compound  symmetry  system  method  remark  result
GdCo5  P6/mmm  -  DFT-PBEsol  not the ground state  D(E) averaged from about 0.4 eV below to about 0.4 eV above E$_{F}$ 1.489 states/eV per atom; spin polarisation near the Fermi level -64.35 %; maximum local spin moment 6.762 μ_B
SZr  Pmmn, No. 59  (100) biaxial strain, ε$_{∥}$ = +1%  DFT-PBEsol  -  D(E) averaged from about 0.4 eV below to about 0.4 eV above E$_{F}$ 0.612 states/eV per atom
Ir2PdCuB2  Cc  -  DFT-PBE  -  D(E) averaged from about 0.4 eV below to about 0.4 eV above E$_{F}$ 0.365 states/eV per atom
HfZrAuGa3  R3m  -  DFT-PBE  -  D(E) averaged from about 0.4 eV below to about 0.4 eV above E$_{F}$ 0.585 states/eV per atom
Al$_{4}$FeMnMo$_{6}$  I4mm, No. 107  -  DFT-PBEsol  -  D(E) averaged from about 0.4 eV below to about 0.4 eV above E$_{F}$ 0.723 states/eV per atom; spin polarisation near the Fermi level 1.84 %; maximum local spin moment 0.968 μ_B; Mo$_{3}$MnAl$_{2}$–Mo$_{3}$FeAl$_{2}$ mixing energy (P4mm endmembers as reference) 1.113 meV/atom
Mo$_{3}$NbSe$_{8}$  Pmm2, No. 25  Cl substituting for Se (ClSe) (site 3 of 4), sublattice concentration 1/16  rev-vdW-DF2  -  D(E) averaged from about 0.4 eV below to about 0.4 eV above E$_{F}$ 0.402 states/eV per atom
MoS$_{2}$Se$_{2}$Ta  P$\bar{6}$m2, No. 187  Bi substituting for Ta (BiTa), sublattice concentration 1/4  rev-vdW-DF2  -  D(E) averaged from about 0.4 eV below to about 0.4 eV above E$_{F}$ 0.294 states/eV per atom
B2 RuTi  Pm$\bar{3}$m, No. 221  -  DFT-PBE  -  D(E) averaged from about 0.4 eV below to about 0.4 eV above E$_{F}$ 0.298 states/eV per atom
NbO$_{4}$Ru  Cmmm, No. 65  -  DFT-PBE  -  D(E) averaged from about 0.4 eV below to about 0.4 eV above E$_{F}$ 0.649 states/eV per atom
SnGe7C4  Cm  Al substituting for Ge (site 1 of 7), 1 in 21  r2SCAN+D3(BJ)  -  D(E) averaged from about 0.4 eV below to about 0.4 eV above E$_{F}$ 0.080 states/eV per atom
Ge$_{2}$NiPd$_{2}$Ru  P$\bar{4}$m2, No. 115  Fe substituting for Ru (FeRu), sublattice concentration 1/4  DFT-r2SCAN  -  D(E) averaged from about 0.4 eV below to about 0.4 eV above E$_{F}$ 0.575 states/eV per atom; spin polarisation near the Fermi level -24.54 %; net magnetic moment of the simulation cell (spin only) 3.564 μ_B; maximum local spin moment 2.620 μ_B
MoN$_{2}$Si  P3m1, No. 156  Sn substituting for Si (SnSi), 25% Sn doping  MS2  -  D(E) averaged from about 0.4 eV below to about 0.4 eV above E$_{F}$ 0.156 states/eV per atom